r2SCAN+rVV10 gives Cs3La2NpTe6 [C2/m] a magnetic moment of 0.33 μB/atom.
r²SCAN predicts that La3Pd2Al4 intermetallic [C2/m] has a first-neighbor distance r(Pd–Al) of 2.67 Å, a first-neighbor distance r(La–Al) of 3.07 Å and a first-neighbor distance r(La–Pd) of 3.07 Å.
r²SCAN gives HfZrSn intermetallic [P-62m] a first-neighbor distance r(Hf–Sn) of 2.80 Å and a first-neighbor distance r(Zr–Sn) of 3.07 Å.
r²SCAN gives CoSeS [P213] a principal EFG component Vzz at the S site of 15.3 ×10²¹ V/m², an EFG asymmetry parameter η at the S site of 0.00, a magnitude of e²qQ/h at the S site of 25.7 MHz and a maximum sulfur nuclear quadrupole resonance (NQR) frequency of 12.8 MHz.
r²SCAN predicts that Ti5VAu2 intermetallic [P-4m2] has a magnetic moment of 0.00 μB/atom.
r²SCAN predicts that V3Zn2N (vanadium zinc nitride) [P4_132] has an imaginary part of the dielectric constant due to interband transitions at 0.5 eV of 83, an imaginary part of the dielectric constant due to interband transitions at 0.75 eV of 48, an imaginary part of the dielectric constant due to interband transitions at 1 eV of 41, an imaginary part of the dielectric constant due to interband transitions at 1.25 eV of 39, an imaginary part of the dielectric constant due to interband transitions at 1.5 eV of 32 and an imaginary part of the dielectric constant due to interband transitions at 2 eV of 21.
r2SCAN+U predicts that Mg2FeMoO6 (magnesium iron molybdenum oxide) [P1] has a rate of change of the band gap with pressure of -20.9 meV/GPa, a calculated dE_g/d ln V of 2.88 eV, a slope of ln(magnetic moment) vs. ln(volume) of 0.03 and a bulk modulus under hydrostatic loading of 137 GPa.
r2SCAN+rVV10 gives CsSbH2Cl8 [P-1] a B0 of 11 GPa.
r²SCAN predicts that Cu3RuO6 (copper ruthenium oxide) [R-3] has a calculated energy gap Eg in the insulating spin channel of 0.49 eV.
r²SCAN predicts that MgZr3Ti2 [P4/mmm] has a mean net atomic charge of Mg from Bader analysis of 0.96 e, a mean net atomic charge of Zr from Bader analysis of -0.48 e and a mean net atomic charge of Ti from Bader analysis of 0.23 e.
HSE06 gives rhabdophane-type SmPO4 [P6_422] (remark: 4f levels left out) a calculated E_gap of 7.12 eV.
r²SCAN predicts that Zr3TaSi2 (zirconium tantalum silicide) [Fmm2] has a resistivity–mean free path product along the worst axis of 45.1 ×10⁻¹⁶ Ω m².
r²SCAN gives WFe2B [Cmcm] a mean Bader atomic volume of tungsten of 14.0 Å3, a mean Bader atomic volume of iron of 10.0 Å3 and a mean Bader atomic volume of boron of 8.5 Å3.
r2SCAN shifted to the HSE06 gap gives KSF5 [Pnma] a refractive index along the a axis at 589 nm of 1.43, an index of refraction for b-polarized light (589 nm) of 1.56 and a refractive index n in the crystallographic c direction at λ = 589 nm of 1.55.
r²SCAN predicts that Mn2Ni9Sn intermetallic [P4/mmm] has a n(Mn 3d) per atom summed over filled states of 5.7, a manganese 3d band centre (filled states only, Fermi level at zero) of -2.59 eV, a n(Ni 3d) per atom summed over filled states of 8.8, a nickel 3d band centre (filled states only, Fermi level at zero) of -2.07 eV, a n(Sn 5s) per atom summed over filled states of 1.5 and a tin 5s band centre (filled states only, Fermi level at zero) of -8.71 eV.
r2SCAN+rVV10 gives Tl4Nd3DyS8 (thallium neodymium dysprosium sulfide) [R-3m] a hole effective mass in the ab plane of 0.52 m₀ and a mh* (∥ c) of 0.22 m₀.
r2SCAN+U predicts that Ba3CoO4 (barium cobalt oxide) [C2/c] has a magnetic moment of 0.38 μB/atom.
r2SCAN+U+rVV10 gives KSrCrBr6 (potassium strontium chromium bromide) [P-31c] a hole effective mass in the ab plane of 21 m₀ and a mh* (∥ c) of 3.6 m₀.
r2SCAN+rVV10 gives C8H16FeN4Na2O4S2 [P2_1/c] a m*e (∥ layers) of 9.4 m₀, an electron effective mass mn* (density of states) of 6.4 m₀, an effective density of states at the conduction band edge at 300 K of 4.1e+20 cm⁻³, an energy separation to the next conduction band of 0.00 eV, a mdh* of 24 m₀ and an effective density of states in the valence band at 300 K of 3e+21 cm⁻³.
r²SCAN predicts that NbNiPd [Pmmn] has a first-neighbor distance r(Nb–Ni) of 2.48 Å and a first-neighbor distance r(Nb–Pd) of 2.74 Å.
r²SCAN predicts that Ba2In2Sn5 intermetallic [P4/mmm] has a dNN(In–In) of 2.82 Å, a first-neighbor distance r(In–Sn) of 3.00 Å, a first-neighbor distance r(Ba–Sn) of 3.55 Å and a first-neighbor distance r(Ba–In) of 3.82 Å.
r²SCAN predicts that NiRhPtSn [F-43m] has a N(EF) with SOC of 0.80 per eV per atom.
r²SCAN gives ScPd3Pt intermetallic [C2/m] a resistivity–mean free path product along the worst axis of 19.8 ×10⁻¹⁶ Ω m².
r2SCAN shifted to the HSE06 gap gives CrTiO4(SO4) [P1] a n at 589 nm along the indicatrix axis 31° from the crystallographic c axis of 2.09, a RI at 589 nm (vibration direction 31° from a) of 2.12 and a refractive index at 589 nm nearly normal to the ac plane of 2.16.
r²SCAN gives MnCu5Sn2 intermetallic [P4/mmm] a local magnetic moment on Mn of 3.85 μB.
r2SCAN+rVV10 gives CoPdTe4 (cobalt palladium telluride) [C2/m] a mean Bader atomic volume of cobalt of 12.3 Å3, a mean Bader atomic volume of palladium of 18.1 Å3 and a mean Bader atomic volume of tellurium of 27.7 Å3.
r2SCAN+U+rVV10 predicts that C4H6CoO6 [P2_1/c] has a magnetic moment of 0.00 μB/atom.
r²SCAN gives D03 Mg3Y a density of electronic states at εF of 0.45 per eV per atom.
r2SCAN+rVV10 predicts that MgCa3I2Br6 [C2/m] has a n(I 5p) per atom summed over filled states of 5.7, a DOS-weighted average of E − E_VBM over occupied I 5p states of -0.96 eV, a n(Br 4p) per atom summed over filled states of 5.7 and a DOS-weighted average of E − E_VBM over occupied Br 4p states of -1.69 eV.
r²SCAN predicts that HfPt4Al3 intermetallic [R-3m] has a N(EF) with SOC of 0.29 per eV per atom and a cohesive energy including spin-orbit coupling of 5.71 eV/atom.
r²SCAN predicts that Sr3Ga2Ge4 (strontium gallium germanide) [C2/m] has a N_4d(EF) of Sr in states/(eV·Sr atom) of 0.46, a N_4s(EF) of Ga in states/(eV·Ga atom) of 0.037, a N_4p(EF) of Ga in states/(eV·Ga atom) of 0.38, a N_4s(EF) of Ge in states/(eV·Ge atom) of 0.023 and a N_4p(EF) of Ge in states/(eV·Ge atom) of 0.28.
r2SCAN+U predicts that Ba2PuTcO6 (barium plutonium technetium oxide) [Fm-3m] has a magnetic moment of 0.00 μB/atom.